{"compound": "hexagonal Ru", "space_group": "P63/mmc, No. 194", "system": "Cl-Cl pair (Cl off-centre on a vacant Ru site), 96-atom supercell, Cl–Cl distance 3.22 Å, site separation 3.79 Å, no common host neighbours, both Cl coordinated by 3 Ru", "method": "PBEsol on rescaled r2SCAN geometries", "remark": "the same calculation in r2SCAN missed its lab check on indium's pairs in Cu and Ag; may include binding to the vacancy beside Cl", "binding energy (positive if they attract) [eV]": 0.122}
{"compound": "cubic Cu", "space_group": "Fm-3m, No. 225", "system": "Mn-F pair (Mn on Cu's site and F on Cu's site), 108-site supercell, 4.00 Å apart on lattice sites 3.57 Å apart, no shared host neighbours", "method": "PBEsol on rescaled r2SCAN geometries", "remark": "the same calculation in r2SCAN missed its lab check on indium's pairs in Cu and Ag", "binding energy (positive if they attract) [eV]": -0.014}